Compound  Space group  System  Theory  Remark  Result  measured
tetragonal Al6 Ti1 W1  P4/mmm  -  EAM (force field)  doubtful: it relaxed to a cell whose proportions differ from the given one's by over 8%  shear modulus (Hill average) 25.16 GPa; Young's modulus (Hill average) 68.52 GPa; elastic constant C11 107.6 GPa; elastic constant C12 75.15 GPa; elastic constant C13 69.60 GPa; elastic constant C33 100.1 GPa  -
trigonal Ba2 Nb1 S6 Ti1  P3̄m1  -  DFT-PBEsol  -  volume 22.4 Å³ per atom  -
hexagonal Mo1 Se1 Te1  P6̄m2  -  rev-vdW-DF2  -  electron effective mass 0.70 electron masses  -
monoclinic O8 Si3 Zr1  P2/m  -  DFT (LDA)  doubtful  mean electronic relative permittivity 4.202; long-wavelength refractive index (mean over directions) 2.050  -
rhombohedral Li2 Mo1 O6 Zr1  R3  -  HSE06@PBE  -  calculated smallest direct gap 4.549 eV  -
orthorhombic C1 Ge4 Si4 Zr1  Imm2  -  r²SCAN+rVV10  -  density of states within about 0.2 eV of the Fermi level 0.201 states/eV per atom  -
rhombohedral Fe1 O3 Sb1  R3c  FM spin arrangement  PBE+U  -  magnetic moment 1.00 μB per atom  -
wurtzite GaN  P6₃mc  under biaxial strain of +2% in the (0001) plane  DFT-r2SCAN  -  calculated band gap 2.10 eV  unstrained GaN (P63mc): band gap 3.3 eV (298 K)
NbTiC  P3m1  -  SevenNet-l3i5 (machine-learned potential)  -  shear modulus (Hill average) 69.40 GPa; Young's modulus (Hill average) 177.0 GPa; elastic constant C11 245.5 GPa; elastic constant C12 62.08 GPa; elastic constant C13 77.64 GPa; elastic constant C33 257.9 GPa  -
rock-salt TaC  Fm3̄m  under biaxial strain of +1.5% in the (110) plane  DFT-PBE  -  density of states within about 0.2 eV of the Fermi level 0.312 states/eV per atom; mean Fermi velocity 9.531 10⁵ m/s  -
cubic Ba1 Na1 O6 Ta1 Zr1  F4̄3m  -  SevenNet-l3i5 (machine-learned potential)  -  formation energy -2.93 eV per atom  -
tetragonal Al1 Cu2 I1 N2  I4̄m2  -  DFT-PBEsol  -  volume 13.1 Å³ per atom  -
trigonal C1 Mn1 N2 Ti2  P3m1  -  DFT-PBEsol  -  magnetic moment 0.26 μB per atom  -
trigonal Ge4 Pb1 Si3  P3m1  -  DFT-PBEsol  -  density 5.119 g/cm³; mean distance to the nearest neighbour 2.443 Å; lattice constant a 4.039 Å; lattice constant c 13.36 Å; mean distance from the Pb site to its 4 nearest neighbours 2.594 Å  -
LiFeS2O8  C2/m  -  SCAN  -  magnetic moment 0.42 μB per atom  -
Nb4CrN5  C2/m  -  DFT-HSE06  -  largest spin moment on one atom 2.412 μB  -
Pt2GeSi  Pmc21  +1% biaxial strain in the (001) plane  DFT-PBE  -  volume 16.3 Å³ per atom  -
tetragonal ordered Rb₀.₅K₀.₅H  P4/mmm  -  DFT-PBE  -  formation energy -0.18 eV per atom  -
hexagonal N2 O2 Sc2 Ti1  P6̄m2  -  DFT-PBEsol  -  volume 11.6 Å³ per atom  -
Ta3Nb5N8  P3m1  -  MACE-MPA-0 (machine-learned potential)  -  lowest optical phonon at the zone centre (negative if imaginary) 48.41 cm⁻¹  -
CuSnO2  P4mm  -2% uniaxial strain along [100]  PBE+D3(BJ)  -  density of states within about 0.2 eV of the Fermi level 0.417 states/eV per atom; mean Fermi velocity 3.481 10⁵ m/s; uniaxial stress, positive in tension -2.663 GPa  -
ZrTiN2  C2/m  R-3m order  PET-OMat-S (machine-learned potential)  -  volume 10.9 Å³ per atom  -
orthorhombic Ca1 I2  Pnnm  +1.6% axial strain in the [010] direction  DFT-r2SCAN  without LO-TO splitting  highest zone-center phonon 189 cm⁻¹  -
cubic RbCdF3  Pm-3m  +1.5% shear strain between [001] and [110]  DFT-PBE  -  electron effective mass 0.43 electron masses  -